Computed values

According to PET-MAD-S 1.6 (machine-learned potential), ZnHgAs2P2 in C2 (C2 order with 50% unlike pairs) has a V/N of 22.2 Å^3/atom.